Calculated properties

Task: estimate the r2SCAN ΔSCF result for the O atom (of those within 4 Å) whose 1s level changes most at an O vacancy (charge +2) in amorphous gallium zinc oxide with an atomic Ga:Zn ratio of 1:2 (remark: not checked against measurements; a learned potential made the glass; without the cell's charged background, about 0.2 eV higher per unit of positive charge; most sites include a lasting rearrangement of the glass).
Answer: O 1s BE shift vs. the defect-free film's O mean (average of 31 sites) 0.33 eV, O 1s chemical shift with respect to the average O 1s binding energy in the defect-free film, lowest of 31 sites -0.94 eV, XPS binding-energy shift of O 1s from the oxygen average in the defect-free film (highest value among 31 sites) 1.25 eV, O 1s core-level shift (CLS) from the mean O 1s binding energy of the defect-free film, averaged over the 5 sites with 2 Ga and 1 Zn nearest neighbours 0.58 eV, O 1s core-level shift (CLS) from the mean O 1s binding energy of the defect-free film, averaged over the 4 sites with 2 Ga and 2 Zn nearest neighbours 0.65 eV and O 1s core-level shift (CLS) from the mean O 1s binding energy of the defect-free film, averaged over the 6 sites with 1 Ga and 2 Zn nearest neighbours 0.14 eV

Q: What does PBEsol ΔSCF on HSE06 geometries give for an O atom (bonded to 1 N at 1.54 Å and 2 Al at 1.79 to 1.80 Å; bonded to the added N; 4.3 Å into the amorphous Al2O3 from the interface) at an O vacancy with added N (charge +1; 5.2 Å into the amorphous Al2O3 from the interface) in a stack of amorphous Al2O3 on amorphous In3GaZn2O8 (remark: atoms' shifts narrowly missed their lab check; one small model of the interface; includes a wider rearrangement of the stack; a final state kept from drawing electrons into an empty level)?
A: The O 1s binding energy shift relative to the average inside the defect-free amorphous Al₂O₃ is 1.32 eV, the O 1s binding energy shift due to initial-state effects, relative to the line averaged over the interior of the amorphous Al₂O₃ before the defect is introduced is 1.69 eV and the final-state relaxation component of the oxygen 1s photoemission shift from the average line inside the amorphous Al₂O₃ before the defect is introduced is -0.37 eV.